[HSE06] a-Al2O3/a-InGa3Zn2O8 stack, Al atom (bonded to 4 O at 1.74 to 1.83 Å; 2.7 Å from the defect's centre; 2.7 Å into the amorphous Al2O3 from the interface) at an O vacancy with added 2 H (charge +4; 0.4 Å into the amorphous Al2O3 from the interface) in a stack (remark: one small model of the interface; includes a wider rearrangement of the stack; an unsure alignment; the passivant doesn't stay bonded at the defect): Al IAO charge (ground state) = 1.37 e